Calculated properties

We ran HISS on a Ge dangling bond (backed by three Ge) near the interface of Al2O3 on Ge(001) (0.7 Å into the Ge from interface 1, the upper (001) face of Ge against Al2O3, total charge 0, reaction: Ge-H + H′2 → Ge-H′ + HH′) (remark: one path at one site in one model; an end point may not be fully relaxed; the climb out of an intermediate well exceeds this barrier; more than one step, with one saddle converged; HSE06 and r2SCAN have different tops; not checked against measurements) and found that its Ea,rev is 0.29 eV. We ran r²SCAN on an In atom (bonded to 5 O; 2.43 Å from the defect) at interstitial H (charge -1; as a hydroxyl; nearest metals In at 2.4 Å, Ga at 2.5 Å, In at 2.5 Å, In at 2.6 Å and Zn at 2.7 Å) in amorphous indium gallium zinc oxide with an atomic ratio of In:Ga:Zn = 4:1:1 (remark: not checked against measurements; a learned potential made the glass; it may ionize in a larger cell; metals trap two of the electrons, and in HSE06 such forms are almost never as stable as charge +1; includes a lasting rearrangement of the glass; without the cell's charged background, about 0.2 eV higher per unit of positive charge; with the core hole its sign may differ) and found that its In 1s binding energy shift in the initial-state approximation, relative to the In mean in the pristine film is 0.30 eV and its initial-state In 1s core-level binding energy shift relative to the same atom in the defect-free structure is 0.23 eV. We ran HSE06 on r2SCAN geometries on an O atom (bonded to 1 In and 2 Ga; 3.87 Å from the defect) at interstitial H (charge -1; as H on metal; nearest metals Ga at 1.5 Å, Ga at 2.7 Å, Ga at 2.9 Å, In at 3.2 Å and Ga at 3.3 Å) in amorphous In-Ga oxide (In:Ga = 1:5) (remark: such values missed their lab check; a learned potential made the glass; usually not the lowest form at this charge; includes a lasting rearrangement of the glass) and found that its ¹⁷O C_Q is 5.21 MHz. We ran PBEsol ΔSCF on r2SCAN+rVV10 geometries on a C atom (in C12H33N4Zr; bonded to 3 H and C; C-C 1.51 Å) of reacted Zr(NEtMe)4 (turned into C12H33N4Zr (with H from the slab, on O)) on β-Si₃N₄(0001) slab terminated by 6.0 OH and 6.0 NH per square nanometer of surface (areal coverage of 0.67 per square nanometer) (remark: its lab check passed, but had no case like this; the surface is metastable, as it has a lower form; other products may be lower) and found that its binding energy Eb of the carbon 1s level with respect to the vacuum level of the surface without adsorbates (calibrated to one measured line) is 290.62 eV. When gaseous GeMe3(OCH2CF3) (name: trimethyl(2,2,2-trifluoroethoxy)germane) is calculated with G0W0@ωB97X-D3(BJ)//ωB97X-D3(BJ), the binding energy of occupied level 7 counted down from the HOMO, degenerate levels counted once is 14.7 eV, the binding energy of occupied level 8 counted down from the HOMO, degenerate levels counted once is 14.9 eV, the binding energy of occupied level 9 counted down from the HOMO, degenerate levels counted once is 15.3 eV, the binding energy of occupied level 10 counted down from the HOMO, degenerate levels counted once is 15.5 eV, the binding energy of occupied level 11 counted down from the HOMO, degenerate levels counted once is 16.2 eV and the binding energy of occupied level 12 counted down from the HOMO, degenerate levels counted once is 16.7 eV. When an O atom (neighbours Ga at 1.81 Å (which has 4 O), Ga at 1.92 Å (5 O), Ga at 2.09 Å (4 O); 2.53 Å from the defect) at an O vacancy with one H 3.0 Å away (charge -1; as H on metal; the missing O was bonded to 3 Ga; the metals nearest to the vacant site are Ga at 1.0 Å, Ga at 1.8 Å, Ga at 2.5 Å, Ga at 3.0 Å and Ga at 3.2 Å) in am-Ga₂O₃ is calculated with r²SCAN (remark: such values missed their lab check; a learned potential made the glass; metals trap two of the electrons; includes a lasting rearrangement of the glass), the ¹⁷O C_Q is -4.23 MHz and the asymmetry parameter of the nuclear quadrupole interaction is 0.68. We ran r2SCAN+rVV10 on a free-standing (011) film of 8 cation layers cut from polar orthorhombic (Pca21) Hf0.5Zr0.5O2 (polar axis c, Hf and Zr in alternate planes, at -3% biaxial strain, bare) (remark: not checked against measurements; it may have no barrier to the lower form; only metastable) and found that its average cation Bader charge in cation layer 7 (counted from the positive polar surface) is 2.65 e and its average cation Bader charge in cation layer 8 (counted from the positive polar surface) is 2.60 e. When the reaction HfCpNCl* → HfCpCl* + N* on Hf/N-terminated HfN(100) is calculated with harmonic transition-state theory on optB88-vdW//rev-vdW-DF2 (remark: the same calculation in rev-vdW-DF2 missed its lab check on barriers), the log10 of the forward rate constant in s⁻¹ at 200 °C is -14.5, the log10 of the forward rate constant in s⁻¹ at 300 °C is -9.8, the log10 of the forward rate constant in s⁻¹ at 400 °C is -6.4 and the log₁₀(k_−1/s⁻¹), reverse step, per site with θ = 1 for each reacting adsorbate, T = 300 °C is 8.3. We ran PBEsol on H diffusion along the Σ9 (114)[1-10] symmetric tilt grain boundary in bcc W (remark: the same calculation in r2SCAN missed its lab check) and found that its E_seg relative to the most stable bulk W site (negative = bound) is -1.12 eV. We ran r2SCAN+rVV10//rev-vdW-DF2 on the elementary step CH₃CH₂CH₃* + * → CH₃CH₂CH₂* + H* on Pt(111) (remark: the same calculation in rev-vdW-DF2 missed its lab check) and found that its activation energy from the adsorbed reactant is 0.56 eV and its ETS relative to the gas-phase reactant is 0.00 eV. When the (O_{S} + Ta_{Mo}) complex in 2H-molybdenum disulphide (2H polytype, at the measured lattice, charge -1, atom: Mo with 1 O at 2.08 Å and 5 S at 2.39 to 2.42 Å, 2.1 Å from the defect) is calculated with r2SCAN ΔSCF (remark: such values missed their lab check, which had only other elements), the ΔEB(Mo 3d) relative to the perfect crystal is -0.28 eV, the initial-state Mo 3d binding-energy shift with respect to the pristine crystal is -0.27 eV and the final-state contribution to the Mo 3d core-level shift relative to the perfect crystal is -0.01 eV. We ran r²SCAN on titanium disilicide [Fddd] (C54-type, b < a < c, compressive loading in the [100] direction, all other stress components zero) (remark: past the first instability in r2SCAN) and found that its lateral strain ε_lat normal to the plane containing the load axis and [010] at 12% longitudinal compressive strain is 1.3 %, its lateral strain ε_lat normal to the plane containing the load axis and [010] at 14% longitudinal compressive strain is 1.9 %, its lateral strain ε_lat normal to the plane containing the load axis and [010] at 14.8% longitudinal compressive strain is 2.6 % and its lateral strain ε_lat normal to the plane containing the load axis and [010] at 15% longitudinal compressive strain is 3.0 %. When H_i defect in amorphous In-La oxide, cation ratio In:La = 5:1 (In–H configuration (1.90 Å), 2.65 Å between H and the closest O, charge state q = -1) is calculated with r²SCAN (remark: a learned potential made the glass; this method's wavenumbers just missed their lab check), the highest harmonic wavenumber of H is 1256 cm⁻¹ and the QTAIM charge of H is -0.52 e. We ran PBEsol ΔSCF on r2SCAN geometries on the (Ga_{Mg} + Ga_{Mg}) complex in magnesium oxide (charge 0, atom: Ga with 6 O at 2.00 to 2.09 Å, part of the defect) (remark: such values missed their lab check, which had only other elements; less sure, as charge may have moved towards the hole) and found that its Ga 2p binding energy minus that of gallium substituting for magnesium in charge state +1 is -0.60 eV. When the (B_{Al} + Zr_{Al}) complex in aluminum nitride (charge 0, spin 1/2, about C1 symmetry, nucleus: B with 4 N at 1.59 to 1.72 Å, part of the defect, 3.15 Å from the atom with the most spin) is calculated with r2SCAN on HSE06 geometries, the CQ(¹¹B) is 0.56 MHz and the ∫(ρ↑ − ρ↓) dV over the atom's Voronoi cell is 0.023 electrons. When the reaction Si-C + HCl → Si-Cl + H-C of one molecule with one Si-C bond in hydrogen-free a-SiOC containing 9 at.% carbon (Si₄₂C₁₀O₆₄ cell) (local geometry of one 1.97 Å bond selected for an energetically low transition state: target Si linked to 2 O and 2 C, outgoing C to 4 Si with back bonds at 84°, 104° and 129° to the reacting bond) is calculated with PBE0-D3(BJ) on r2SCAN+rVV10 geometries (remark: barely checked against measurements; the glass is a bond-switching model; probably about 0.2 eV too low, to judge by coupled cluster on molecules), the energy of the transition state with respect to the separated reactants (free molecule and glass) is 1.20 eV and the E_act with respect to the molecule's most favorable state next to the bond is 1.50 eV. When the (Si_{Ga} + V_{Ga}) complex in gallium arsenide (charge -2, Cs symmetry, local vibrational mode: the highest of 3) is calculated with r²SCAN, the Δω_harm (²⁸Si→³⁰Si at defect Si) is -10.7 cm⁻¹. When an O vacancy near the interface of amorphous HfO2 on monolayer WS2 (3.2 Å into the amorphous HfO2 from interface 1, total charge 0, reaction: among the atoms of the O vacancy + H2, a step that breaks Hf-H and forms Hf-H) is calculated with r2SCAN+rVV10 (remark: one path at one site in one model; a more direct path may be much lower; the start was held apart, and is no minimum; a doubtful saddle; no saddle lies above both ends; not checked against measurements), the Ea,fwd is 0.00 eV. We ran r2SCAN ΔSCF on r2SCAN+rVV10 geometries on a C atom (in a molecule with no bond to the surface; bonded to 3 H and Si; one of 6 alike) of intact adsorbed SiMe3(NHSiMe3) on surface-hydroxylated (0001) α-Al₂O₃ (areal density of bridging OH = 15.3 nm⁻²) (areal coverage of 0.73 per square nanometer) (remark: not checked against measurements) and found that its core-level C 1s binding-energy shift (relative to C bonded to 3 H and Si in gaseous SiMe3(NHSiMe3)) is -1.13 eV, its initial-state part of the C 1s shift (relative to C bonded to 3 H and Si in gaseous SiMe3(NHSiMe3)) is -0.32 eV and its final-state (screening) part of the C 1s shift (relative to C bonded to 3 H and Si in gaseous SiMe3(NHSiMe3)) is -0.81 eV. When an O vacancy with added H near the interface of amorphous HfO2 on amorphous Al2O3 (0.9 Å into the amorphous Al2O3 from interface 1) is calculated with HSE06 (remark: one site in one model; a metastable level; includes a wider rearrangement of the stack; this method missed its lab check), the Fermi level above the amorphous HfO₂ VBM at which charge states 0 and -1 have equal formation energy is 3.98 eV. We ran r²SCAN on Ni at the Σ17 (530)[001] symmetric tilt grain boundary in bcc Mo (one solute atom per 0.87 nm²) (remark: only its sign was checked against measurements) and found that its Rice-Wang strengthening energy per solute atom (positive = strengthening, negative = embrittling), solute in its most stable site on either fracture surface is -0.24 eV and its ΔW_sep (solute at its lowest-energy fracture-surface site) is -0.04 J/m2. When C interstitial at the Si-core 90° Shockley partial dislocation in silicon carbide [F4̄3m] (Burgers vector 1/6⟨112⟩, line along ⟨110⟩, glide plane (111), core structure: glide set, with the double-period reconstruction, one defect per 12.3 Å of line) is calculated with r²SCAN (remark: not checked against measurements), the +1/0 charge-state transition energy at the dislocation core, referenced to the bulk valence band edge is 1.09 eV, the 0/-1 charge-state transition energy at the dislocation core, referenced to the bulk valence band edge is 1.54 eV, the +2/+1 charge-state transition energy in the bulk crystal, away from the dislocation, referenced to the bulk valence band edge is 0.69 eV and the +1/0 charge-state transition energy in the bulk crystal, away from the dislocation, referenced to the bulk valence band edge is 1.31 eV. When the Sc_{Sn} defect in rutile tin dioxide (ground-state structure at each charge state q) is calculated with HSE06 (remark: the supercell may bias an open shell's anisotropy; not checked against measurements), the rate of change of the formation energy with equibiaxial tensile strain in (001), charge +1, Fermi level at the top of the valence band is -66 meV/% and the ∂E_form/∂ε for [100] uniaxial loading with free lateral relaxation, tensile strain positive, charge +1, Fermi energy at the VBM is -14 meV/%. We ran HSE06 on the Tc_{C} defect in cubic diamond (carbon) (charge 0, spin 1/2, about D2d symmetry, nucleus: C with 4 C at 1.52 to 1.54 Å, 5.06 Å from the atom with the most spin, mean of 4 alike) and found that its isotropic ¹³C hyperfine coupling constant is 1.92 MHz, its axial component b of the carbon-13 hyperfine tensor (A∥ = a + 2b) is 0.22 MHz, its ∫(ρ↑ − ρ↓) dV over the atom's Voronoi cell is 0.001 electrons and its integrated p spin density inside the atomic PAW sphere is 0.001 electrons. We ran r²SCAN on Cu at the Rh(111)/TiN(001) coincidence interface (area per solute 1.00 nm², supercell with 16:11 surface cells, rotation angle 4.3°, in-plane strains in TiN of 2.4% and -0.8%) (remark: this method missed its lab check; an idealized interface, with no sites tried inside the TiN; the host has moments that may be an artifact; may not be fully relaxed) and found that its change in ideal work of separation per segregant atom, Rice-Wang thermodynamic model, segregant on the Rh fracture surface (negative if embrittling) is -0.12 eV and its ΔW_sep per unit area, solute staying with the Rh slab on separation is -0.02 J/m2. When the reaction Sn* + F* + SiBr4(g) → SnBr* + SiFBr3(g) at a top Sn atom (originally bonded to 6 F) on SnF₄ (001) surface (in-plane supercell area: 1.65 nm2) is calculated with HSE06-D3(BJ)//r2SCAN+rVV10 (remark: not checked against measurements), the energy change on ligand uptake is -1.06 eV. When an O atom (bonded to 2 In and 2 Zn; 3.29 Å from the defect) at an O vacancy (charge 0; the missing O was bonded to 1 In and 3 Zn; nearest metals Zn at 1.9 Å, In at 2.2 Å, Zn at 2.3 Å, Zn at 2.3 Å and In at 3.3 Å) in amorphous In-Zn oxide (In:Zn = 2:1) is calculated with r²SCAN (remark: not checked against measurements; a learned potential made the glass; includes a lasting rearrangement of the glass; with the core hole its sign may differ), the O 1s binding energy shift in the initial-state approximation, relative to the O mean in the pristine film is -0.01 eV and the initial-state O 1s core-level binding energy shift relative to the same atom in the defect-free structure is -0.18 eV. We ran HSE06 on r2SCAN geometries on a Zn atom (bonded to 4 O; 3.02 Å from the defect) at an O vacancy holding two H (charge 0; as two H on metals; the missing O was bonded to 2 Ga and 1 Zn; nearest metals Ga at 1.8 Å, Ga at 1.9 Å, Zn at 2.5 Å, Ga at 2.6 Å and Zn at 3.2 Å) in amorphous indium gallium zinc oxide with an atomic ratio of In:Ga:Zn = 1:3:6 (remark: such values missed their lab check; a learned potential made the glass) and found that its ⁶⁷Zn NQCC (C_Q) is -27.9 MHz. We ran HSE06 on r2SCAN geometries on an In atom (bonded to 6 O; 3.22 Å from the defect) at an O vacancy holding two H (charge +2; as one H on metal and a hydroxyl; the missing O was bonded to 2 In and 2 Ga; nearest metals Ga at 1.9 Å, In at 2.2 Å, In at 2.3 Å, Ga at 3.3 Å and Ga at 3.5 Å) in indium gallium oxide (amorphous, 2 In per 1 Ga) (remark: such values missed their lab check, which had only other elements; a learned potential made the glass) and found that its ¹¹⁵In NQCC (C_Q) is 334 MHz. We ran BEEF-vdW on rev-vdW-DF2 geometries on an ordered monolayer of the amine C12H27N (R-NH2 → RNH2*, R = dodecyl) on bare (110)-oriented tantalum surface (3.72 molecules per square nanometre, with 2 in the computational cell) (remark: this kind of calculation missed its lab check; such changes were mostly too negative) and found that its change in work function after coating (Δφ) is -2.56 eV. We ran r²SCAN on an O atom (bonded to 3 In; 3.11 Å from the defect) at interstitial H (charge -1; as H on metal; nearest metals Zn at 1.6 Å, In at 2.3 Å, In at 2.6 Å, Zn at 3.7 Å and Ga at 3.7 Å) in amorphous indium gallium zinc oxide with an atomic ratio of In:Ga:Zn = 3:1:1 (remark: such values missed their lab check; a learned potential made the glass; usually not the lowest form at this charge; includes a lasting rearrangement of the glass) and found that its ¹⁷O C_Q is 4.00 MHz and its asymmetry parameter of the nuclear quadrupole interaction is 0.82. We ran optB86b-vdW on r2SCAN geometries on the La_{Al} defect in Ti₂AlC [P6₃/mmc] (remark: not checked against measurements) and found that its defect formation energy of dissolved La, chemical potentials fixed by bulk La and bulk Al is 1.84 eV.